Calculated properties

formula	case	theory	remark	result
vacuum-separated HfO₂ (101) slab containing 12 cation planes and constructed from the non-centrosymmetric orthorhombic structure (space group Pca2_1)	polar axis: c, cell area: 36 Å², adsorbed H₂O: 3 per face, H⁺ moved from positive to negative face: 1	r²SCAN on r²SCAN+rVV10 geometries	not checked against measurements; the bare film is only metastable	ΔE per cell for H₂O uptake by the bare film (ΔE < 0 is favorable) -10.817 eV
vacuum-separated ZrO₂ (001) slab containing 6 cation planes and constructed from the non-centrosymmetric orthorhombic structure (space group Pca2_1)	[001] polar axis, chlorine replacing oxygen 2 for 1, 1 O replaced per 27 Å² on each face, face polarity from the unrelaxed cut	r²SCAN on r²SCAN+rVV10 geometries	not checked against measurements; the film left that phase as it relaxed, and what it became depends on the search; rough, as the bare film leaves this phase	surface reaction energy for HCl on the bare film, per O swapped for 2 Cl with H₂O eliminated (negative if downhill) -0.688 eV